Compound; Space group; Case; Method; Remark; Result
HfSeTe; #156; point defect As_Se (site 1 of 4), 1 of 16 replaced; r²SCAN; doubtful: it includes the strain energy of another functional's geometry; substitution energy 2.10 eV
Cd₅HgS₃Se₃; #8; point defect In_Cd (site 1 of 5), 1 of 15 replaced; r²SCAN; -; "calculated width of the largest electronic gap close to EF 0.898 eV; calculated HOMO-LUMO gap 0.000 eV"
chi-Fe₅C₂; -; (001) surface plane, 7.3 Å thick film; MACE-MPA-0 (machine-learned potential); -; γ_surf 2.72 J/m2
β-TeI; #12; point defect Se_Te (5-fold site), 1 of 12 replaced; SevenNet-l3i5+D3(BJ) (machine-learned potential); -; substitution energy 0.02 eV